| compound | symmetry | system | theory | result |
|---|---|---|---|---|
| strontium calcium zinc arsenide SrCaZnAs$_2$ | Cmc2$_1$, No. 36 | - | PET-OMat-S (machine-learned potential) | volume 26 Å³/atom |
| strontium indium oxide Sr$_3$InO | Pm-3m, No. 221 | +1% biaxial strain parallel to (001) | SevenNet-l3i5 (machine-learned potential) | lowest optical phonon at the zone centre (negative if imaginary) 68.55 cm⁻¹ |